We ran r2SCAN+rVV10 on a substrate-free HfO2 film with a thickness of 8 cation layers, cut parallel to the (101) plane of the polar Pca21 crystal (polar axis c, with 1 × (O replaced by 2 Cl) on each face per 36 Å² cell, faces named by its polarization as cut) (remark: not checked against measurements; the film left that phase as it relaxed, and what it became depends on the search) and found that its out-of-plane distance between metal-ion layers 1 and 2, numbered from the positively poled face is 1.510 Å, its out-of-plane distance between metal-ion layers 2 and 3, numbered from the positively poled face is 2.078 Å, its out-of-plane distance between metal-ion layers 3 and 4, numbered from the positively poled face is 1.569 Å, its out-of-plane distance between metal-ion layers 4 and 5, numbered from the positively poled face is 2.050 Å, its out-of-plane distance between metal-ion layers 5 and 6, numbered from the positively poled face is 1.569 Å and its out-of-plane distance between metal-ion layers 6 and 7, numbered from the positively poled face is 2.077 Å.
We ran r2SCAN+rVV10 on a vacuum-separated ZrO2 (101) slab containing 2 cation planes and constructed from the tetragonal structure (space group P42/nmc) (indexed on a 3.6 × 3.6 × 5.2 Å cell, in-plane lattice relaxed, with areas as cut, bare) (remark: not checked against measurements; the film left that phase as it relaxed, and what it became depends on the search) and found that its out-of-plane distance between metal-ion layers 1 and 2, numbered from each free surface and averaged over the two is 3.064 Å.
We ran r2SCAN+rVV10 on a free-standing (-111) film of 3 cation layers cut from monoclinic (P21/c) Hf0.5Zr0.5O2 (Hf and Zr in alternate planes, with 4 × (O replaced by 2 F) on each face per 44 Å² cell) (remark: not checked against measurements) and found that its out-of-plane distance between metal-ion layers 1 and 2, numbered from each free surface and averaged over the two is 3.319 Å.